Simulation summary

| Crystal | System | Method | Remark | Energy relative to its polar form at 2 V/nm [meV per 10-atom cell] |
|---|---|---|---|---|
| a CuInP2S6-type monolayer of CuGaP2Se6 at the transition state of uniform reversal with its dipole like the polar form's | the polar form is taken with its dipole pointing up, in an applied vertical field D/ε0, positive upward, atoms held fixed | LDA | not checked against measurements | 27.10 |